DFT results

GW (G0W0 from r2SCAN) predicts that cubic Lu<sub>2</sub>Ge<sub>2</sub>O<sub>7</sub> has a computed E<sub>g</sub> of 5.90 eV.
r2SCAN+U predicts that CoRuO<sub>4</sub> in I4<sub>1</sub>md has a magnitude of e²qQ/h at the Ru site of 167 MHz and a highest nuclear quadrupole resonance frequency of ruthenium of 44.9 MHz.
r2SCAN+rVV10 gives FrMnSe<sub>2</sub> in C2/c a volume per atom of 33.4 Å³ per atom.
DFT-r2SCAN gives LaNb<sub>2</sub>O<sub>6</sub> in C2/m an occupation n_2p per O atom of 4.8 and a centre of gravity of the occupied O 2p states with respect to the Fermi energy of -5.32 eV.
DFT-HSE06 gives MgV<sub>2</sub>O<sub>2</sub>F<sub>6</sub> in P1 a computed E<sub>g</sub> of 3.13 eV.
DFT-r2SCAN predicts that BaSr<sub>3</sub>Bi<sub>4</sub>O<sub>12</sub> in P1 has a m<sub>e</sub>* of 0.40 m_0.
DFT-r2SCAN gives Y<sub>3</sub>Au<sub>2</sub>Al in P4/mmm a bulk modulus B<sub>0</sub> of 83 GPa.
DFT-r2SCAN gives HfTiMo in Amm2 a ΔH<sub>f</sub> of -0.04 eV/atom.
r2SCAN+U predicts that Li<sub>2</sub>Mg<sub>2</sub>MnFe(PO<sub>4</sub>)<sub>4</sub> in P1 has a ΔH<sub>f</sub> of -2.58 eV/atom.
DFT-r2SCAN predicts that La<sub>4</sub>PtAl in P2<sub>1</sub>/m has a hyperbolic spectral bandwidth Δ(ħω) of 0.00 eV and a mean interband ε″ (800–2500 nm) of 47.
DFT-r2SCAN gives BaMg<sub>9</sub>Ag<sub>3</sub> in C2/m a maximum ρλ over the transport axes of 18.1 ×10⁻¹⁶ Ω m².
DFT-r2SCAN gives Y<sub>5</sub>Cu<sub>4</sub>Au in P4/mmm a bulk modulus B<sub>0</sub> of 78 GPa.